## Sr2AgCrO4 (space group P4/mmm)
PET-OMat-S (machine-learned potential) results
remark: not the ground state
min. optical phonon freq. at Γ (imag. as negative): 72.10 cm-1

## K5LiSe3 (space group P-62m)
DFT-PBE results
min. optical phonon freq. at Γ (imag. as negative): 28.76 cm-1

## In2GeSiO7 (space group Cm), +3% shear strain between [100] and [010]
DFT-PBEsol results
average nearest-neighbor distance ⟨d_NN⟩: 1.764 Å
minimum first-shell coordination distance d_min of O: 1.613 Å
maximum first-shell bond length around oxygen: 1.762 Å

## ordered Sn0.25Si0.75O2 (space group Cmmm)
GLLB-SC results
electron band mass: 0.39 m_0

## VSnS4 (space group P-3m1), under uniaxial strain of -0.5% in the [1-100] direction
optB88-vdW results
remark: doubtful
electronic density of states near the Fermi level (within about 0.2 eV): 0.311 states/eV per atom
spin polarization near E_F: 90.41 %

## In2CuSn (space group Fm-3m)
MACE-MPA-0 (machine-learned potential) results
formation energy from the elements: 0.22 eV per atom

## beta-H2CoO2, -1.5% (0001) biaxial strain, out-of-plane dimension fixed
rev-vdW-DF2 results
net magnetic moment μ: 0.60 μ_B/atom

## CdAl2Bi2 (space group Cmmm)
MACE-MPA-0 (machine-learned potential) results
formation energy from the elements: 0.23 eV per atom

## Ca5As3H (space group P63/mcm), ε_biax = +2% in the (0001) plane
DFT-PBEsol results
remark: doubtful
electron band mass: 0.93 m_0

## half-Heusler TiNiSi
revPBE results
hole effective mass (harmonic mean over directions): 1.094 m_0

## In2GaAl3P6 (space group Cm), under uniaxial strain of -2% in the [010] direction
PET-OMat-S (machine-learned potential) results
atomic volume: 22.4 A^3/atom

## LuBa2Cu3O6 (space group P4/mmm), -2.4% biaxial strain in the (001) plane
DFT-PBEsol results
strain energy: 16.09 meV per atom
average of the two in-plane principal stresses (tension taken as positive): -7.913 GPa